scandium orthoaluminate (space group No. 146), R3 atomic arrangement with 71% mixed pairs
functional: rigid-ion Morse (force field)
shear modulus (Hill average): 104.2 GPa
Young's modulus (Hill average): 270.8 GPa
highest zone-centre vibration of the computed cell: 859.0 cm⁻¹
energy relative to the R3c order: 22.82 meV/atom
experiment: ScAlO3 (perovskite, Pnma): shear modulus 140 GPa (isotropic aggregate)

8H-carborundum, uniaxial [1-100] strain of -0.8%
functional: GFN1-xTB (tight binding)
hole mass (harmonic mean over directions): 0.945 m_e
experiment: unstrained SiC (4H, P63mc): hole mass 1 m_e (density-of-states)

La2Au4AgAl (space group No. 166)
functional: optB86b-vdW
remark: doubtful: it includes the strain energy of another functional's geometry
formation energy: -0.63 eV per atom

PdFe (space group No. 123), cell parameters taken from NiFe
functional: EAM (force field)
elastic constant C44: 144.6 GPa
Poisson's ratio (Hill average): 0.402
longitudinal speed of sound in a polycrystal: 5.964 km/s
transverse speed of sound in a polycrystal: 2.415 km/s
elastic Debye temperature: 362.4 K